Crystal; Symmetry; Method; Re ε_r at 633 nm wavelength; Absorptive part ε_2 of the complex permittivity for 633 nm light
Ti₅Mn₄In intermetallic; P4/mmm, no. 123; r²SCAN; 8.5; 25
Hf₂Pd₃Au₄ intermetallic; C2/m, no. 12; r²SCAN; 8.3; 19